Formula; Symmetry; Case; Theory; Remark; Result
LiAlO2; I41/amd; (110) surface, 9.6 Å film; HSE; -; "mean nearest-neighbour (NN) spacing 1.849 Å; distance between the top and bottom atomic planes of the slab 8.352 Å; min. internuclear distance 1.741 Å"
KRb3Cl8F4; I4/mmm; -; HSE; doubtful; hole effective mass (harmonic mean over directions) 2.516 m₀
Ti3 W5; C2/m, #12; neutral Ti on the W site (Ti(W)) (next to 2 Ti and 6 W), 24-atom host supercell, Ti-rich regime; GGA-PBEsol; -; energy of formation 0.07 eV
Al1 Co3 Mn2(100); Cmmm, #65; 7.9 Å thick film; HSE; -; calculated Eg 0.00 eV
Ca2Mn2O2SSe; P1; -; r²SCAN+rVV10; -; "calculated largest Eg near the Fermi energy 2.447 eV; calculated electronic gap between occupied and empty levels 2.447 eV"
Nb1 O4 V1; C2/c, #15; -; r²SCAN+D3(BJ)-ATM; -; formation enthalpy -2.76 eV atom⁻¹
La1 Si1 Zr1; P4/nmm, #129; -; GGA-PBEsol; -; "mean density of states in a window of roughly ±0.2 eV centred on EF 1.265 states/eV per atom; c11 99.52 GPa; c12 57.39 GPa; c13 49.70 GPa; c33 119.3 GPa; c44 -10.59 GPa"
Pd4NiAlP; P4/mmm; -; PBEsol+DMFT; -; "largest lasting magnetic moment of any d shell in the paramagnetic regime 0.102 μ_B; maximum short-time (τ = 0) d-shell moment 0.986 μ_B"
InGaS2Se; Cmc21; sheet, 1 layer; r²SCAN+D3(BJ); -; ionisation energy 6.89 eV
GaAl5As5Sb; P3m1; -; M06-SX; -; "calculated largest Eg near the Fermi energy 1.095 eV; calculated electronic gap between occupied and empty levels 1.095 eV"
C1 Ge2 Si2(100); Imm2, #44; 7.1 Å thick film; AM05; doubtful: it includes the strain energy of another functional's geometry; E_surf 1.13 J/m2
Bi3 Sb1 Te2(010); C2/c, #15; 13.9 Å thick film; vdW-DF-cx; -; mean density of states in a window of roughly ±0.2 eV centred on EF 0.491 states/eV per atom